DFT results

When a Ta–H defect pair (Ta_Hf–H_i) in ferroelectric orthorhombic hafnium oxide (defect charge -1, electron spin 1/2, point symmetry ~C1) is calculated with HSE06 hybrid DFT (remark: the electron may be partly the host's own), the net spin on all the H atoms is 0.05 electrons, the net spin on all the Hf atoms is 0.06 electrons, the net spin on all the O atoms is 0.22 electrons and the net spin on all the Ta atoms is 0.67 electrons.
We ran DD-PBE0 on HSE06 geometries on a N–H defect pair (N_O–H_i) in cubic yttrium oxide (defect charge -1, electron spin 1/2, point symmetry ~C1) (remark: this charge is never the stable one) and found that its net spin on all the H atoms is 0.00 electrons, its net spin on all the N atoms is 0.01 electrons, its net spin on all the O atoms is 0.38 electrons and its net spin on all the Y atoms is 0.61 electrons.